| Crystal | Case | Theory | Remark | Result |
|---|---|---|---|---|
| AlMe2Cl adsorbed on bare monoclinic ZrO2(001) | non-dissociative adsorption, θ = 0.93 nm⁻² | ωB97M-V//r²SCAN+rVV10 | not checked against measurements; counts from the monomer, though the vapour can be largely dimers; the surface is metastable, as it has a lower form; at best metastable, as a reacted form is lower in r2SCAN+rVV10; a bond of the surface opens | adsorption energy E_ads (negative = exothermic) -3.32 eV |
| isolated Ru atom adsorbed on Ir(111) covered by two pseudomorphic Pt overlayers | - | transition-state theory on r²SCAN+rVV10 | not checked against measurements; the added element's arrangement is assumed | adatom hop rate per path along the easy diffusion direction at 25 °C 3.1e+09 s⁻¹; adatom hop rate per path along the easy diffusion direction at 100 °C 1.2e+10 s⁻¹; adatom hop rate per path along the easy diffusion direction at 250 °C 5.4e+10 s⁻¹ |
| amorphous silicon oxycarbide with 9% C and no H (modelled as Si42C10O64) | one Kr atom, at one cell's bottleneck, in a ring of 7 Si and 7 O atoms, centred 2.28 Å from the nearest atom of the undisturbed glass, closest contact Kr to O 2.65 Å, at the transition state | r²SCAN+rVV10 | the glass is a bond-switching model | net Bader charge of the krypton atom 0.02 e; max. atomic displ. (host atoms) 0.41 Å; E_strain (glass) 0.62 eV |
| perovskite SrHfO3 with 2 N for O and 1 O vacancy in 8 formula units | lowest arrangement found, stress-free, space group P1, pseudocubic axes a ≤ b ≤ c | PBEsol | the same calculation in PBEsol on the r2SCAN+rVV10 structure missed its lab check | ε∞,aa 4.53; high-frequency relative permittivity ε∞ in the b direction 4.71; electronic (ion-clamped) permittivity along c 4.77 |